Simulation summary

1. HfNb (#129): r2SCAN width of hyperbolic range 0.00 eV, mean interband ε2 from 800 to 2500 nm 41
2. K4CuNi3F12 (#139): r2SCAN+U nearest neighbours (Cu–F) 1.96 Å, nearest neighbours (Ni–F) 1.96 Å, nearest neighbours (K–F) 2.81 Å